{"formula": "BaCuAs", "sg": "P63/mmc", "xc": "r2SCAN meta-GGA", "near-Fermi-level density of states (DOS, window half-width ≈ 0.2 eV) [states/eV per atom]": 0.069}
{"formula": "HfRuIrTl", "sg": "F-43m", "xc": "r2SCAN meta-GGA", "near-Fermi-level density of states (DOS, window half-width ≈ 0.2 eV) [states/eV per atom]": 0.150, "mean Fermi velocity ⟨vF⟩ [10⁵ m/s]": 3.955}
{"formula": "In4N2PAs", "sg": "Pm", "xc": "r2SCAN meta-GGA", "near-Fermi-level density of states (DOS, window half-width ≈ 0.2 eV) [states/eV per atom]": 0.132}
{"formula": "Pt2RhZn", "sg": "Pmm2", "xc": "HSE06 hybrid DFT", "near-Fermi-level density of states (DOS, window half-width ≈ 0.2 eV) [states/eV per atom]": 0.778, "mean Fermi velocity ⟨vF⟩ [10⁵ m/s]": 3.866}
{"formula": "L12 TiAl3", "sg": "Pm-3m", "case": "-0.5% biaxial strain in the (001) plane", "xc": "GGA-PBEsol", "near-Fermi-level density of states (DOS, window half-width ≈ 0.2 eV) [states/eV per atom]": 0.588, "mean Fermi velocity ⟨vF⟩ [10⁵ m/s]": 5.201, "strain energy Es [meV/atom]": 0.542, "average in-plane stress (σxx + σyy)/2 (tensile > 0) [GPa]": -1.156}
{"formula": "Mg2LiNi", "sg": "P4/mmm", "case": "on the lattice of Mg2PdNi", "xc": "GGA-PBEsol", "near-Fermi-level density of states (DOS, window half-width ≈ 0.2 eV) [states/eV per atom]": 0.457, "maximum spin magnetic moment on a single atom [μ_B]": 0.000, "Drude plasma energy ħω_p averaged over directions [eV]": 6.151, "bare in-plane plasma frequency ωp,ab [eV]": 6.379, "ħω_p,c [eV]": 5.669, "⟨ρλ⟩ (orientational average) [10⁻¹⁶ Ω m²]": 9.239}
{"formula": "Pd2Cu", "sg": "I4/mmm", "xc": "HSE06 hybrid DFT", "near-Fermi-level density of states (DOS, window half-width ≈ 0.2 eV) [states/eV per atom]": 0.420, "mean Fermi velocity ⟨vF⟩ [10⁵ m/s]": 7.285}
{"formula": "CuO", "sg": "P42/mmc", "case": "-0.8% uniaxial strain along [100]", "xc": "GGA-PBEsol", "near-Fermi-level density of states (DOS, window half-width ≈ 0.2 eV) [states/eV per atom]": 0.559, "mean Fermi velocity ⟨vF⟩ [10⁵ m/s]": 2.970, "strain energy Es [meV/atom]": 0.450, "tension-positive uniaxial stress [GPa]": -1.290}
{"formula": "TaGeSi", "sg": "C2/m", "xc": "GGA-PBEsol", "near-Fermi-level density of states (DOS, window half-width ≈ 0.2 eV) [states/eV per atom]": 0.271, "⟨ρλ⟩ (orientational average) [10⁻¹⁶ Ω m²]": 13.41}
{"formula": "Cu2SbTe", "sg": "P-6m2", "xc": "r²SCAN+SOC", "near-Fermi-level density of states (DOS, window half-width ≈ 0.2 eV) [states/eV per atom]": 0.440}
{"formula": "NbMoAgAl5", "sg": "Pmm2", "xc": "DFT-LDA", "near-Fermi-level density of states (DOS, window half-width ≈ 0.2 eV) [states/eV per atom]": 0.344}
{"formula": "CuZr2N", "sg": "R3m", "xc": "GGA-PBEsol", "near-Fermi-level density of states (DOS, window half-width ≈ 0.2 eV) [states/eV per atom]": 0.464, "mean Fermi velocity ⟨vF⟩ [10⁵ m/s]": 2.975, "GH [GPa]": 50.96, "VRH-averaged elastic modulus E [GPa]": 137.4, "C11 [GPa]": 267.4, "C12 [GPa]": 110.2}
{"formula": "Zr6C2B", "sg": "P-31m", "xc": "GGA-PBEsol", "near-Fermi-level density of states (DOS, window half-width ≈ 0.2 eV) [states/eV per atom]": 0.771, "GH [GPa]": 47.84, "VRH-averaged elastic modulus E [GPa]": 125.6, "C11 [GPa]": 265.8, "C12 [GPa]": 68.39, "C13 [GPa]": 45.17}
{"formula": "AuPd2Zn", "sg": "I4/mmm", "xc": "HSEsol", "near-Fermi-level density of states (DOS, window half-width ≈ 0.2 eV) [states/eV per atom]": 0.198, "mean Fermi velocity ⟨vF⟩ [10⁵ m/s]": 11.46}
{"formula": "RuCuGa", "sg": "P4/nmm", "xc": "MS-B86bl", "near-Fermi-level density of states (DOS, window half-width ≈ 0.2 eV) [states/eV per atom]": 0.596}
{"formula": "Zr2PdAl3", "sg": "R-3m", "case": "+1.5% uniaxial strain along [1-100]", "xc": "HSE06 hybrid DFT", "near-Fermi-level density of states (DOS, window half-width ≈ 0.2 eV) [states/eV per atom]": 0.583, "strain energy Es [meV/atom]": 2.520, "tension-positive uniaxial stress [GPa]": 3.192}
{"formula": "CoNiCu", "sg": "I4mm", "xc": "HSE06 hybrid DFT", "near-Fermi-level density of states (DOS, window half-width ≈ 0.2 eV) [states/eV per atom]": 0.325, "spin polarisation in the vicinity of the Fermi level [%]": -35.92, "maximum spin magnetic moment on a single atom [μ_B]": 2.247}
{"formula": "TiNbMoSi", "sg": "P4mm", "xc": "HSE06 hybrid DFT", "near-Fermi-level density of states (DOS, window half-width ≈ 0.2 eV) [states/eV per atom]": 0.596, "mean Fermi velocity ⟨vF⟩ [10⁵ m/s]": 3.842, "GH [GPa]": 90.94, "VRH-averaged elastic modulus E [GPa]": 236.4, "C11 [GPa]": 289.0, "C12 [GPa]": 164.4}
{"formula": "AgGaSi5", "sg": "P4/mmm", "case": "on the lattice of AgGaAl5", "xc": "GGA-PBEsol", "near-Fermi-level density of states (DOS, window half-width ≈ 0.2 eV) [states/eV per atom]": 0.395}
{"formula": "Hf4Cr", "sg": "I4/m", "case": "on the lattice of Hf4W", "xc": "GGA-PBEsol", "near-Fermi-level density of states (DOS, window half-width ≈ 0.2 eV) [states/eV per atom]": 1.286}
{"formula": "Cu3SbS4", "sg": "P-43m", "case": "on the lattice of Cu3AsS4", "xc": "DFT-LDA", "near-Fermi-level density of states (DOS, window half-width ≈ 0.2 eV) [states/eV per atom]": 0.204}
{"formula": "Ti3Zr", "sg": "Pmm2", "xc": "DFT-LDA", "near-Fermi-level density of states (DOS, window half-width ≈ 0.2 eV) [states/eV per atom]": 1.261, "mean Fermi velocity ⟨vF⟩ [10⁵ m/s]": 2.195}
{"formula": "Zr5Zn", "sg": "P-62m", "xc": "GGA-PBEsol", "near-Fermi-level density of states (DOS, window half-width ≈ 0.2 eV) [states/eV per atom]": 0.975, "GH [GPa]": 42.12, "VRH-averaged elastic modulus E [GPa]": 110.5, "C11 [GPa]": 151.2, "C12 [GPa]": 61.63, "C13 [GPa]": 70.97}
{"formula": "Sc2GeTe", "sg": "P63/mmc", "case": "+3.6% uniaxial strain along [11-20]", "xc": "r²SCAN+SOC", "near-Fermi-level density of states (DOS, window half-width ≈ 0.2 eV) [states/eV per atom]": 0.156, "strain energy Es [meV/atom]": 9.214, "tension-positive uniaxial stress [GPa]": 3.523}
{"formula": "Sc4CS3", "sg": "I4/mmm", "xc": "WC", "near-Fermi-level density of states (DOS, window half-width ≈ 0.2 eV) [states/eV per atom]": 0.370}
{"formula": "YRh2PtB", "sg": "P4/mmm", "case": "on the lattice of LaRh2PtB", "xc": "rev-vdW-DF2", "near-Fermi-level density of states (DOS, window half-width ≈ 0.2 eV) [states/eV per atom]": 0.075}
{"formula": "V2InC", "sg": "P63/mmc", "xc": "GGA-PBEsol", "near-Fermi-level density of states (DOS, window half-width ≈ 0.2 eV) [states/eV per atom]": 0.620}
{"formula": "Sn3SiGe4", "sg": "Cm", "case": "+3% uniaxial strain along [001], other dimensions held", "xc": "r2SCAN meta-GGA", "near-Fermi-level density of states (DOS, window half-width ≈ 0.2 eV) [states/eV per atom]": 0.079, "strain energy Es [meV/atom]": 7.679, "tension-positive uniaxial stress [GPa]": 2.973}
{"formula": "Rh5Cu", "sg": "P4/mmm", "case": "at 16 GPa", "xc": "HSE06 hybrid DFT", "near-Fermi-level density of states (DOS, window half-width ≈ 0.2 eV) [states/eV per atom]": 0.842}
{"formula": "ZrP2", "sg": "P6/mmm", "case": "on the lattice of ZrGa2", "xc": "DFT-LDA", "near-Fermi-level density of states (DOS, window half-width ≈ 0.2 eV) [states/eV per atom]": 0.515, "mean Fermi velocity ⟨vF⟩ [10⁵ m/s]": 7.570}
{"formula": "Ta2BeCo3", "sg": "R-3m", "xc": "r²SCAN+rVV10", "near-Fermi-level density of states (DOS, window half-width ≈ 0.2 eV) [states/eV per atom]": 0.854}
{"formula": "WZr3Si3Ge", "sg": "Pm", "xc": "r2SCAN meta-GGA", "near-Fermi-level density of states (DOS, window half-width ≈ 0.2 eV) [states/eV per atom]": 0.496}